{"compound": "Ga4Al2N3As2P", "space_group": "R3", "method": "WC", "remark": "doubtful: it includes the strain energy of another functional's geometry", "enthalpy of mixing ΔH_mix from the R3 end members Ga4Al2N3P3 and Ga4Al2N3As3 [meV per atom]": 2.516}